N12-SX predicts that a sheet of SnHfSe3 (No. 11) (1 layer) has an ionization potential of 5.13 eV. SG4 gives the (100) surface of Sc5GeTe5 (C2/m) (12.1 Å film) a work function of 3.94 eV. vdW-DF-C09 predicts that a neutral zinc vacancy (site 4 of 5) in CdZn7Se2Te6 (No. 25) (32-atom cell) has a calculated widest gap near the Fermi level of 1.137 eV and a calculated gap between filled and empty levels of 0.000 eV. r2SCAN predicts that a neutral gallium vacancy in Zr4AuGa (No. 124) (24-atom cell) has a density of states within about 0.4 eV of the Fermi level of 1.100 states/eV per atom.